Simulation summary

Compound; Space group; System; Method; Remark; Result
H-covered Si(001)-2×1; -; "band of the Ge-B stretch of BH2 bonded to Ge and Si (mixed with the twist of BH2 bonded to Ge and Si; one mode per cell) at the reacting site after the step BH3(g) + H* → BH2* + H2(g) (at a surface Ge atom next to Si), 2.4 nm² cell"; r2SCAN+rVV10; "not checked against measurements; the product may have lower forms"; infrared intensity (per cell, field normal to the surface) 0.1 km/mol
hydroxylated monoclinic HfO2(-111), with 2.3 terminal OH and 2.3 bridging OH per nm²; -; "band of the Mo-C stretch of C bonded to Mo and O (the higher in wavenumber of 2 such; one mode per cell) at the reacting site after the step Mo(CO)6 → Mo(CO)5* + CO, 1.3 nm² cell"; GGA-PBEsol; the product may have lower forms; mean length of the stretching bonds 1.966 Å
Ag; Fm-3m; free-standing 0.71 nm thick (111) film, 3 atomic layers, with 6.9 N atoms/nm² adsorbed in an ordered layer on the top face; r²SCAN; "magnetic here, unlike the bulk, perhaps spuriously; the adsorbed layer is unstable against desorbing as molecules"; "largest atomic magnetic moment 0.06 μB; lowest atomic magnetic moment (negative if opposed to the largest) 0.00 μB; net sum of the atomic magnetic moments (per 7-atom cell) 0.07 μB"
anatase TiO₂; No. 141; Sc_Ti defect, total magnetic moment 1 μB for q = 0 and 0 μB for q = -1; HISS; "the same atoms are lower as another defect; the host also self-traps holes; such values missed their lab check"; vertical photoionization energy (hole release from charge 0) 3.06 eV
individual Au atom on the (111) surface of Rh; -; -; RPBE; the same calculation in r2SCAN+rVV10 missed its lab check on barriers; hopping diffusion barrier in the easiest direction 0.109 eV
monoclinic InGaZnO₄; No. 10; Li_Zn–Fᵢ pair, ordered-cation model, N↑ − N↓ equivalent to 2 μB at q = 0 and 1 μB at q = -1; HISS; "the same atoms are lower as another defect; such values missed their lab check"; emission width at 0 K (electron capture at charge 0) 0.60 eV
wurtzite GaN co-doped with Ca (8.33% of cation sites) and Hf (8.33% of cation sites); -; biaxially strained (+2%) (0001) film, single Ga₄₀Ca₄Hf₄N₄₈ SQS, coherent polarization reversal through the layered hexagonal phase; r2SCAN+rVV10; not checked against measurements; "switching barrier 345.9 meV per formula unit; energy of the reversed state relative to the start, with the dopants left in place 11.3 meV per formula unit; spontaneous polarization (half the charge switched along c) 115.0 μC/cm²"
fluorinated (0001) surface of α-Al₂O₃, with terminal and bridging F at 5.1 and 5.1 nm⁻² respectively; -; etch step *AlF2 + *O + HF(g) + HF(g) → *AlF2-F + *O-H + HF(g) (HF splitting its H-F bond over AlF2 and O, with a second HF as the proton's relay), cell area 1.37 nm²; r2SCAN+rVV10; -; "highest occupied level of the slab (before the step, relative to vacuum) -10.28 eV; lowest unoccupied level of the slab (before the step, relative to vacuum) -3.75 eV"
F-43m BAs host with selenium incorporated at 1.56% of the arsenic lattice positions (5.7×10²⁰ cm⁻³); -; neutral dopants on a regular lattice, r2SCAN cell of the dopant-free crystal, SOC off; HSE06 on r2SCAN geometries; not checked against measurements; Fermi level above the conduction band edge (undoped host with as many electrons in jellium) 0.206 eV
clean C54-TiSi₂(001); -; C atom (bonded to 3 H and C, and to Ti of the surface) of intact adsorbed Ta(NtBu)(NEt2)3, adsorption density 0.64 nm⁻²; r2SCAN ΔSCF on r2SCAN+rVV10 geometries; "not checked against measurements; the thin slab distorts; the surface is metastable, as it has a lower form; partly dissociated, with a bond stretched by over 18%; at best metastable, as a reacted form is lower; a bond of the surface opens"; "core-level C 1s binding-energy shift (relative to C bonded to 3 H and C in gaseous Ta(NtBu)(NEt2)3, 1.53 Å from its heavy neighbour, after adding the adsorbate-free surface's work function) -0.84 eV; initial-state part of the C 1s shift (relative to C bonded to 3 H and C in gaseous Ta(NtBu)(NEt2)3, 1.53 Å from its heavy neighbour, after adding the adsorbate-free surface's work function) 1.36 eV; final-state (screening) part of the C 1s shift (relative to C bonded to 3 H and C in gaseous Ta(NtBu)(NEt2)3, 1.53 Å from its heavy neighbour, after adding the adsorbate-free surface's work function) -2.20 eV"
CCHCHCC* → CHCHCC* + C* on Al/Co-terminated CoAl(110); -; -; harmonic transition-state theory on optB88-vdW//rev-vdW-DF2; the same calculation in rev-vdW-DF2 missed its lab check on barriers; log10 of the backward rate constant in s⁻¹ (300 °C, per site at unit coverages) 2.7
initially adsorbate-free Al(110) slab with F added at an areal density of 26.7 nm⁻²; -; recoil ejection of F from the surface, T = 0 K, cell area A = 0.90 nm², outward recoil ⊥ surface, outermost F bound to 2 substrate Al atoms; r²SCAN; this method missed its lab check on differences between elements' cohesive energies; frozen-atom removal energy (to take neutral F far away with every atom frozen) 7.87 eV